Simulation summary

## clean (110) surface of tungsten in comparison with amorphous SiO$_{2}$ bearing 4.1 OH per square nanometer, initial uptake of (cyclopentadienyl)tris(dimethylamido)hafnium after the inhibitor isopropanol (100 Pa; a layer with a one-molecule gap in each cell wherever it stays), precursor at 10 Pa
transition-state theory on rev-vdW-DF2//r2SCAN+rVV10 (no better than guessing on published processes) results
remark: this method missed its lab check on sticking probabilities; first steps on ideal surfaces, not a film's selectivity; one patch of a glass that a learned potential made; the slab has a lower form; this approach missed its lab check on selectivity; uptake on SiO2 is rough; uptake on W(110) is rough
log10 of the ratio of the uptake rate on W(110) to that on SiO$_{2}$ at 150 °C: -15.8
log10 of the ratio of the uptake rate on W(110) to that on SiO$_{2}$ at 250 °C: -14.9
log10 of the ratio of the uptake rate on W(110) to that on SiO$_{2}$ at 350 °C: -14.2